Calculated properties

MACE-MPA-0 (machine-learned potential) predicts that BaSrPtGe [No. 160] (remark: without LO-TO splitting) has a highest optical phonon frequency at Γ of 149 cm-1.
HSE06 gives BaZnGa3 [No. 107] a lowest zone-center optical phonon frequency (negative if imaginary) of 74.99 cm-1.
PBEsol predicts that In2GaP3 [No. 119] (pressurized to 4 GPa) has a mean atomic volume of 22.4 Å³ per atom.
WC gives MgSnSe2 [No. 166] (remark: doubtful: it includes the strain energy of another functional's geometry) a formation energy from the elements of -0.81 eV atom⁻¹.
SCAN0 predicts that CaMg2Bi2 [No. 164] (biaxial ε_∥ = -1.5%, (0001) plane) has a theoretical lowest direct bandgap of 1.929 eV.
r2SCAN gives YSc3O8 [Cm] (+1.6% biaxial strain in the (010) plane) a lowest zone-center optical phonon frequency (negative if imaginary) of 146.4 cm-1, an average electronic part of the relative permittivity of 4.333 and a polarization-averaged long-wavelength refractive index of 2.082.
HSE06 predicts that Ru5Cu [No. 189] has a mean atomic volume of 13.0 Å³ per atom.
PBEsol gives MgCdZn4O6 [No. 25] a m_h* (harmonic average over directions) of 0.516 mₑ, a G_VRH of 33.89 GPa, a Young's modulus E in the Hill approximation of 93.72 GPa, an isotropic Poisson ratio (VRH) of 0.383 and a v_L (polycrystal) of 5.688 km s⁻¹.
r2SCAN gives Sr3Sc2O5S [No. 123] (biaxial ε_∥ = +1.5%, (001) plane) an average electronic part of the relative permittivity of 4.203, a polarization-averaged long-wavelength refractive index of 2.050 and a n_e − n_o of -0.008.
PBEsol predicts that Co2Cd2Ge [P-3m1] has a lowest zone-center optical phonon frequency (negative if imaginary) of 115.9 cm-1.
HSE06 predicts that Ga4N2PAs [I-4] has a theoretical lowest direct bandgap of 1.911 eV.
r2SCAN+rVV10 gives Hf2SSe3 [No. 2] a mean atomic volume of 25.2 Å³ per atom.
HSE06 gives SrSnSO6 [No. 149] (remark: doubtful) a m_h* (harmonic average over directions) of 4.936 mₑ.
PBEsol gives BaMnGe [No. 129] (pressurized to 3 GPa) (remark: without LO-TO splitting) a highest optical phonon frequency at Γ of 271 cm-1.
MACE-MPA-0 (machine-learned potential) predicts that Cu2GeS2Se [No. 44] (biaxial ε_∥ = -1%, (001) plane) has a lowest zone-center optical phonon frequency (negative if imaginary) of 66.02 cm-1.
PBEsol predicts that Zn2InGa3O8 [No. 166] has a mean atomic volume of 10.9 Å³ per atom.
HSE06 gives CsCdSb [No. 129] a theoretical band-gap energy of 0.00 eV.
vdW-DF predicts that Sc2InAlN4 [No. 12] has a theoretical lowest direct bandgap of 1.902 eV.
r2SCAN predicts that MgCuP [P4/nmm] has a formation energy from the elements of -0.49 eV atom⁻¹.
r2SCAN+rVV10 predicts that Na2MnGeS4 [No. 82] has a maximum atom-resolved spin moment of 4.294 μB.
MACE-MPA-0 (machine-learned potential) predicts that Nb4Rh [No. 166] (remark: without LO-TO splitting) has a highest optical phonon frequency at Γ of 213 cm-1.
r2SCAN predicts that calcium trisulfide [No. 41] has a formation energy from the elements of -1.16 eV atom⁻¹.
r2SCAN gives Tl3VSeS3 [R3m] a mean atomic volume of 28.0 Å³ per atom.
PBEsol gives SnCN2 [No. 194] a mean atomic volume of 16.1 Å³ per atom.
r2SCAN gives Ca2MgNSb [No. 123] a mean atomic volume of 20.8 Å³ per atom.
HSE06 gives Lu2Mg [No. 194] (remark: without LO-TO splitting) a highest optical phonon frequency at Γ of 234 cm-1.
HSE12s predicts that 2H-barium nickel trioxide [No. 194] (+1.5% (10-10) biaxial strain, out-of-plane dimension fixed) has a theoretical band-gap energy of 3.50 eV.
r2SCAN predicts that Zn4SSe3 [I-42m] (-1% uniaxial strain along [001]) has a mean atomic volume of 21.8 Å³ per atom.
r2SCAN gives TiRuFeGe [No. 216] a lowest zone-center optical phonon frequency (negative if imaginary) of 223.6 cm-1.
r2SCAN+D4 gives AgZn2AlS2O2 [No. 42] (remark: doubtful) an average electronic part of the relative permittivity of 5.178 and a polarization-averaged long-wavelength refractive index of 2.276.
revTPSS predicts that YMnSi [No. 129] has a net magnetization of 0.65 μB/atom.
SevenNet-0 (machine-learned potential) gives Ba2SrB2O6 [C2/m] a mean atomic volume of 15.2 Å³ per atom.